DFT results

Task: estimate the PW91 result for TiNiGe₂Si₂ (F222).
Answer: calculated Eg 0.0 eV

Task: estimate the PBE+U result for SbFeO₃ (R3c).
Answer: calculated Eg 2.1 eV